Calculated properties

amorphous InGaZnO4 of low density (5.24 g/cm³), In atom (bonded to 5 O; 3.52 Å from the defect) at interstitial H (charge -1; as H on metal; nearest metals Ga at 1.6 Å, Zn at 1.7 Å, In at 3.3 Å, Ga at 3.4 Å and In at 3.4 Å)
functional: HSE06 on r2SCAN geometries
remark: such values missed their lab check, which had only other elements; a learned potential made the glass; usually not the lowest form at this charge
¹¹⁵In NQCC (C_Q): 359 MHz

5-layer stack of MoS2 in AbA BcB AbA BcB CaC stacking, stacking listed bottom to top, anions in uppercase
functional: HSE06 on r2SCAN+rVV10 geometries
remark: not checked against measurements
valence-band maximum (VBM) at Γ vs. vacuum above the slab: -5.819 eV
VBM weight on layer 1 from the bottom: 4 %
VBM weight on layer 2 from the bottom: 22 %
VBM weight on layer 3 from the bottom: 33 %
VBM weight on layer 4 from the bottom: 31 %
VBM weight on layer 5 from the bottom: 9 %

substitutional N at the O site in a-InGaZnO with In:Ga:Zn = 1:4:1, O site with initial bond lengths O–Zn 1.96 and 1.98 Å, O–Ga 2.02 Å, O–In 2.17 Å, Fermi level at the CBM, chemical potentials from ½N$_2$ and ½O$_2$
functional: HSE06 hybrid DFT
remark: a learned potential made the glass; not checked against measurements, and a related check on crystals missed; a single hole may be bound too weakly; one site in one model
formation energy in charge state 0: 4.91 eV

aqueous cleavage of the Sn-O bond of Sn(OH)3-OSi(OH)3 (a cluster model of a silicate of Sn) by acid hydrolysis with H3O⁺, 3 additional explicit water molecules, 1 M etchant, hydrolysis
functional: PBE0-D3(BJ)/SMD//B3LYP-D4
remark: this method missed its lab check; the change with temperature is unreliable; the metal has fewer neighbors than in many solids, so may react far more easily than its film; the metal may hold too few waters; ωB97M-V's barriers on metals are below measured ones; forms with a further bridge, which can be much lower, were left out
base-10 logarithm of the per-bond Eyring rate in s⁻¹ at 80 °C and an etchant concentration of 1 mol L⁻¹: 6.9
base-10 logarithm of the per-bond Eyring rate in s⁻¹ at 160 °C and an etchant concentration of 1 mol L⁻¹: 7.9

bare TiN(100) slab, reaction imidazole → C3H3N2* + H* (by C-H scission, on the surface's metal atoms), 1.16 nm² surface unit cell, gas-phase pressure of 10 Pa
functional: transition-state theory on optB88-vdW//r2SCAN+rVV10
remark: r2SCAN+rVV10 missed its lab check on sticking probabilities; assumes that the H is carried off; its electronic state is in doubt
lg(r$_{net}$ / s⁻¹) per site, competing pathways excluded, T = 150 °C: 0.5
lg(r$_{net}$ / s⁻¹) per site, competing pathways excluded, T = 250 °C: 0.5
lg(r$_{net}$ / s⁻¹) per site, competing pathways excluded, T = 350 °C: 0.5
lg(r$_{net}$ / s⁻¹) per site, competing pathways excluded, T = 450 °C: 0.4

reaction Ru(EtCp)(dmpd)* → Ru(cyclo[C(CH2CH3)CCHCHCH])(dmpd)* + H* on Ru(10-15), dmpd: 2,4-dimethylpentadienyl
functional: rev-vdW-DF2
remark: the barrier may be far too high, as the path may not begin at the reactant's lowest pose
C-H bond length in the transition state (breaking bond): 1.58 Å
imaginary frequency of the transition state (magnitude, rigid slab): 698 1/cm
net charge on the adsorbate at the saddle point (Bader partitioning): -0.54 e
zero-point vibrational energy correction to the forward reaction barrier: -0.16 eV

amorphous InGaO_x (In/Ga = 1/2), O atom (of a hydroxyl; neighbours Ga at 1.89 Å (which has 4 O), Ga at 2.00 Å (5 O); H at 0.973 Å; 0.97 Å from the defect) at an O vacancy holding two H (charge +2; as one H on metal and a hydroxyl; the missing O was bonded to 4 Ga; nearest metals Ga at 1.8 Å, Ga at 2.0 Å, Ga at 2.2 Å, Ga at 2.2 Å and Ga at 3.3 Å)
functional: r2SCAN ΔSCF
remark: a learned potential made the glass; without the cell's charged background, about 0.2 eV higher per unit of positive charge
core-electron binding energy shift ΔCEBE of O 1s from the O mean in the defect-free film: 1.94 eV

adsorbed HCHO on the Ni-terminated (100) surface of δ-Ni$_2$Si (axis convention b < a < c)
functional: r2SCAN+rVV10//rev-vdW-DF2
remark: the same calculation in rev-vdW-DF2 missed its lab check
adsorption energy (negative values indicate binding): -1.30 eV
E$_f$ [CH$_4$(g)/H$_2$O(g)/H$_2$(g) reference]: 1.31 eV

gas-phase reaction SiCl3N(C(CH3)(NCH3))(CH3) → SiCl3NC(CH3)(NCH3) + CH3
functional: r2SCAN-D4//PBE0-D3(BJ)
remark: not checked against measurements
ΔH$_{rxn}$ at 298 K: 319.4 kJ mol⁻¹

(0001) surface of β-Si$_3$N$_4$ with 6.0 OH and 6.0 NH groups per square nanometre, tetraisopropoxohafnium adsorbed, slab cell with a surface area of 1.50 nm²
functional: transition-state theory on r2SCAN+rVV10
remark: not checked against measurements; the slab has a lower form
Arrhenius desorption activation energy of the intact molecule at 250 °C: 1.63 eV
log₁₀ of the Arrhenius prefactor for desorption of the intact molecule, in s⁻¹, at 250 °C: 21.6
log10 of the first-order rate constant for molecular desorption in s⁻¹ at 150 °C: 2.2
log10 of the first-order rate constant for molecular desorption in s⁻¹ at 250 °C: 5.9
log10 of the first-order rate constant for molecular desorption in s⁻¹ at 350 °C: 8.4
log10 of the first-order rate constant for molecular desorption in s⁻¹ at 450 °C: 10.2

amorphous SiO$_2$ surface with an OH density of 4.1 nm⁻², reaction [C2H2N3]* + Mo(CO)6 → [C2H2N3]Mo(CO)5* + CO at a full inhibitor layer of 1,2,4-triazole (bound by triazole + OH* → C2H2N3* + H2O; 3.4 per nm²), slab cell with a surface area of 1.45 nm²
functional: HSE06-D3(BJ)//r2SCAN+rVV10
remark: not checked against measurements; one patch of a glass that a learned potential made; the slab has a lower form
ΔE$_{rxn}$ (separated reactants → adsorbed products): -0.02 eV
overall reaction energy, separated reactants to separated products: 0.19 eV

CH3CHC adsorbed on Al-terminated θ-CuAl2(001)
functional: r2SCAN+rVV10//rev-vdW-DF2
remark: the same calculation in rev-vdW-DF2 missed its lab check
energy of formation from CH$_4$(g) and H$_2$(g): 3.02 eV

the aqueous equilibrium [NbOF(OH)3(H2O)]⁻ ⇌ [NbOF(OH)4]²⁻ + H⁺
functional: ωB97M-V/SMD//B3LYP-D4 with 12 explicit outer waters
remark: this method missed its lab check; the method's mean absolute error on like measurements is 1.6 log units
−log₁₀ K$_a$ (T = 25 °C): 7.4
standard Gibbs energy of reaction (Δ$_r$G°) at 25 °C: 42.3 kJ mol⁻¹

Cu (111), bare, HfCl4 adsorbed on a full inhibitor layer of hexanethiol (bound by HexSH → C6H13S* + ½ H2; 6.1 per nm²), slab cell with a surface area of 1.48 nm²
functional: r2SCAN+rVV10
shortest Hf–H distance between the molecule and an inhibitor (Hf in the molecule, H in the inhibitor): 2.91 Å
Hf height of the precursor above the pristine layer's top heavy atom: 3.7 Å
net Bader charge on the adsorbed molecule: -0.02 e

ZrSiO$_4$ in non-crystalline form, reaction Si-O + H2O → Si-OH + H-O of one molecule with one Si-O bond, for a representative 1.64 Å bond between the Si under attack (bound to 4 O) and the leaving-group O (bound to 1 Si and 2 Zr, at 113° and 132° to the bond)
functional: transition-state theory on r2SCAN+rVV10
remark: not checked against measurements; a learned potential made the glass; other bonds change too; may be several orders of magnitude too high; the search is unsure in glasses with a metal; the highest of 3 saddles; the H passes by way of another atom; a higher saddle may lie on the way; no tunnelling or back reaction
log₁₀ of the pseudo-first-order rate constant per bond in s⁻¹, in equilibrium with gas at 1 bar and 25 °C: -21.2

BCl$_3$ on an initially clean (10$\bar{1}$0) surface of GaN, molecular adsorbate, areal density 1.01 nm⁻²
functional: ωB97M-V//r2SCAN+rVV10
remark: not checked against measurements; at best metastable, as a reacted form is lower in r2SCAN+rVV10
E$_{ads}$ (negative for stable adsorption): -0.71 eV

the gas-phase dissociation SiH2F(NsBu2) → SiHF(NsBu2) + H
functional: ωB97M-V//ωB97X-D3(BJ)
remark: not checked against measurements
0 K bond dissociation energy: 4.07 eV

amorphous InZnO_x (In/Zn = 5/1), O atom (neighbours In at 2.05 Å (which has 5 O), In at 2.20 Å (5 O), In at 2.23 Å (6 O); 2.36 Å from the defect) at an O vacancy (charge +1; the missing O was bonded to 3 In; nearest metals In at 1.9 Å, In at 2.0 Å, In at 2.1 Å, In at 3.5 Å and In at 3.8 Å)
functional: LAK on r2SCAN geometries
remark: not checked against measurements; a learned potential made the glass; it may ionize in a larger cell; this form is never the stable one in HSE06
isotropic component of the ¹⁷O hyperfine tensor: -57.6 MHz
oxygen-17 principal hyperfine parameter A of smallest magnitude: -50.5 MHz
principal value of A(¹⁷O) with the second-largest magnitude: -50.8 MHz
principal ¹⁷O hyperfine coupling constant of largest magnitude: -71.4 MHz

monoclinic HfO2 (P21/c), interstitial Mo, charge -3, spin 1/2, about C1 symmetry, nucleus: O with 4 Hf at 2.11 to 2.25 Å, 3.63 Å from the atom with the most spin
functional: r2SCAN on HSE06 geometries
remark: this charge is never the stable one; in a test radical the isotropic part was over 25% off the all-electron value
a$_{iso}$(¹⁷O): -11.0 MHz
uniaxial hyperfine constant b of the oxygen-17 nucleus (A∥ = a + 2b): -2.59 MHz

aqueous cleavage of the Si-O bond of Si(OH)2-O in the ring Si(OH)2O(Si(OH)2O)3 (a cluster model of SiO2) by HF2⁻, plus 3 explicit H2O, etchant conc. 1 M, proceeding associatively
functional: ωB97M-V/SMD//B3LYP-D4
remark: this method missed its lab check
gas-phase electronic contribution to ΔG‡ at 25 °C: -50.7 kJ mol⁻¹
continuum solvation contribution to ΔG‡ at 25 °C: 90.7 kJ mol⁻¹
ZPE contribution to ΔG‡ at 25 °C: 2.2 kJ mol⁻¹
thermal enthalpy part of the Gibbs energy barrier at 25 °C: -3.0 kJ mol⁻¹
entropic contribution (−TΔS‡) to the Gibbs free energy of activation at 25 °C: 6.9 kJ mol⁻¹

reaction [Si(C$_2$H$_4$NO$_2$)(OH)$_4$]⁻ + C$_2$H$_5$NO$_2$ ⇌ [Si(C$_2$H$_4$NO$_2$)$_2$(OH)$_3$]⁻ + H$_2$O in aqueous solution, ligand, in any protonation state: glycinate
functional: ωB97M-V/SMD//B3LYP-D4 with no outer waters
remark: not checked against measurements, and ωB97M-V/SMD's mean absolute error on binding constants is 8.1 log units
log10 equilibrium constant (25 °C): -4.4
standard Gibbs energy of reaction (Δ$_r$G°) at 25 °C: 25.2 kJ mol⁻¹

transition state in the aqueous cleavage of the Ge-H bond of GeH(GeH3)2-H (a cluster model of germanium) by F⁻, 1 further explicit water, etchant at 1 mol/L, direct path with no adduct; at this point: Ge-F forms, Ge-H breaks and H transfer
functional: B3LYP-D4/C-PCM
interatomic distance r(Ge-H) for the bond to the departing group: 2.291 Å
magnitude of the imaginary vibrational frequency: 328 1/cm
bond-forming Ge–F distance: 1.871 Å
bond angle between the attacking and departing groups: 175 °

otherwise H-covered Si(001)-2×1 with rebonded SB steps, reaction Si3H8(g) → SiH(SiH3)2* + H* (dissociative adsorption) at the two atoms of the upper terrace's last dimer (bare Si and bare Si), 4.73 nm² cell
functional: transition-state theory on HSE06-D3(BJ)//r2SCAN+rVV10 with a CCSD(T) cluster correction
remark: r2SCAN+rVV10 missed its lab check on barriers
log10(rate/s⁻¹) per free site from the gas at 1 Torr, 400 °C: 0.9
log10(rate/s⁻¹) per free site from the gas at 1 Torr, 600 °C: 0.9
log10(rate/s⁻¹) per free site from the gas at 1 Torr, 800 °C: 0.9
log10(rate/s⁻¹) per free site from the gas at 1 Torr, 1000 °C: 1.0
lg(k/s⁻¹), adsorbed state → TS, at 400 °C: 9.6
lg(k/s⁻¹), adsorbed state → TS, at 600 °C: 10.2

a single W adatom on bare β-Mo2N(001)
functional: rev-vdW-DF2
remark: the same calculation in r2SCAN+rVV10 missed its lab check on metal adatoms; one such structure, met by chance
E$_{ads}$ relative to the isolated atom, incorporated or surface-restructured configuration: -6.853 eV